Computed values

With MS-PBEl, we obtain for YZr5N6 in C2/m (remark: doubtful: it includes the strain energy of another functional's geometry) an energy of formation of -1.69 eV/atom.

Calculations on SrMg5Se2S4 in #5 with PET-OMAD-S (machine-learned potential) yield an energy of formation of -1.50 eV/atom.

Calculations on Cu3InSe4 in #121 with DFT-LDA (remark: doubtful: it includes the strain energy of another functional's geometry) yield an energy of formation of -0.27 eV/atom.

With r²SCAN, we obtain for aluminum telluride in #109 an energy of formation of -0.54 eV/atom. Experimentally, Al2Te3 (phase not stated) has a formation enthalpy of -78 kcal/mol (298 K, combustion microbomb calorimetry).